Computed values

With DFT-HSE06, we obtain for BeO (Fm-3m) a calculated band gap E_g of 10.28 eV. In experiments on BeO (P63mc), the band gap is 10.59 eV (ground-state structure, not zinc-blende).

With DFT-HSE06, we obtain for trigonal Na2SnF6 (P-31m, trigonal) a calculated band gap E_g of 7.72 eV.